Calculated properties

Within rev-vdW-DF2, the CH3C adlayer on the Al-terminated NiAl(100) surface (lateral cell area: 1.0 nm²) is found to have a work function (7.0 per nm²) of 3.83 eV, a mean Bader charge per adsorbate (7.0 per nm²) of -1.96 e, a work function (8.0 per nm²) of 3.89 eV and a mean Bader charge per adsorbate (8.0 per nm²) of -1.98 e.
Within RPBE on rescaled r2SCAN geometries, a free-standing [111] NW (diameter 0.74 nm) of AlMo3 in Pm-3n, #223 (24 atoms/cell, cell formula Al6Mo18) (remark: this method missed its lab check on elements' work functions) is found to have a work function of 3.60 eV.
A substrate-free layer, 1.19 nm thick, parallel to the (111) plane of Au in Fm-3m, #225 (5 layers of atoms, upper face decorated with ordered chlorine adatoms at an areal density of 6.8 nm⁻²) was studied in PBEsol on rescaled r2SCAN geometries (remark: this method missed its lab check on elements' work functions), where its work function (mean of the top and bottom faces) equals 5.64 eV.
reconstructed clean C54-TiSi2(001) after adsorption of 11.5 S per nm² (A = 1.57 nm² per surface cell) was studied in r2SCAN+rVV10 (remark: a rebuilt layer, which a real surface needn't reach), where its work function equals 5.00 eV and its change in work function from the unmodified surface equals 0.50 eV.